DFT results

Compound, System, Theory, Remark, Result
polar orthorhombic (Pca21) Hf0.5Zr0.5O2 with uncompensated vacancies on 3.12% of the O sites, "stress-free, one quasi-random Hf16Zr16O62 cell, single domain, axis 1 the long one and 3 along the polarization as counted from fluorite", HSE06, not checked against measurements, piezoelectric stress coefficient e33 -1.60 C m⁻²; piezoelectric stress coefficient e31 -1.69 C m⁻²; piezoelectric stress coefficient e32 -1.53 C m⁻²; piezoelectric stress coefficient e15 -0.27 C m⁻²; piezoelectric stress coefficient e24 0.59 C m⁻²
polar Pca2₁ phase of Hf0.5Zr0.5O2 with 3.12 cat.% Mg and compensating vacancies on 1.56% of O sites, "(001) film, -2% biaxial strain, Zr16Hf15MgO63 SQS cell, single domain, axis 1 = long axis, axis 3 ∥ P (fluorite reference)", r²SCAN+rVV10, not checked against measurements; functionals disagree widely, piezoelectric stress coefficient e33 -0.65 C m⁻²
"(Be, Si)-codoped w-AlN with Be on 25% and Si on 25% of cation sites", "no applied stress, one SQS realization with cell contents Al24Be12Si12N48, uniformly poled (one domain)", PBEsol, not checked against measurements, "piezoelectric stress coefficient e33 1.23 C m⁻²; piezoelectric stress coefficient e31 -0.41 C m⁻²; piezoelectric stress coefficient e15 -0.22 C m⁻²; effective thin-film piezoelectric coefficient e31,f -0.74 C m⁻²"
Hf0.5Zr0.5O2 (Pca2₁) doped with Ge at 6.25% of the cation sublattice, "fully relaxed (zero stress), one Hf15Zr15Ge2O64 SQS realization, single ferroelectric domain, Voigt axes 1 ∥ long lattice vector and 3 ∥ P counted from fluorite", HSE06, not checked against measurements, piezoelectric stress coefficient e33 -1.82 C m⁻²; piezoelectric stress coefficient e31 -3.01 C m⁻²; piezoelectric stress coefficient e32 -1.79 C m⁻²; piezoelectric stress coefficient e15 -0.62 C m⁻²; piezoelectric stress coefficient e24 0.74 C m⁻²
"(Mg, Ta)-codoped w-AlN with Mg on 16.7% and Ta on 8.33% of cation sites", "(0001) film, 0% epitaxial strain, one Al36Mg8Ta4N48 SQS supercell, single-domain state", LDA, not checked against measurements, "piezoelectric stress coefficient e33 2.00 C m⁻²; piezoelectric stress coefficient e31 -0.63 C m⁻²; piezoelectric stress coefficient e15 -0.32 C m⁻²; effective thin-film piezoelectric coefficient e31,f -1.51 C m⁻²"
w-AlN:B with B at 16.7% of cation sites, "(0001) film, -3% epitaxial strain, one Al40B8N48 SQS supercell, single-domain state", r²SCAN, not checked against measurements; linear only in small strains; functionals disagree widely, piezoelectric stress coefficient e33 -0.23 C m⁻²
"(Ca, Hf)-codoped w-GaN with Ca on 8.33% and Hf on 8.33% of cation sites", "(0001) film, 0% epitaxial strain, one Ga40Ca4Hf4N48 SQS supercell, single-domain state", PBEsol, not checked against measurements, "piezoelectric stress coefficient e33 1.10 C m⁻²; piezoelectric stress coefficient e31 -0.46 C m⁻²; piezoelectric stress coefficient e15 -0.31 C m⁻²; effective thin-film piezoelectric coefficient e31,f -0.86 C m⁻²"
wurtzite ZnO with Cd on 41.7% of the cation sites, "stress-free, one quasi-random Zn28Cd20O48 cell, single domain", r²SCAN+rVV10, "not checked against measurements; the gap is narrow, which makes responses unsure", "piezoelectric stress coefficient e33 1.49 C m⁻²; piezoelectric stress coefficient e31 -0.67 C m⁻²; piezoelectric stress coefficient e15 -0.56 C m⁻²; effective thin-film piezoelectric coefficient e31,f -1.66 C m⁻²"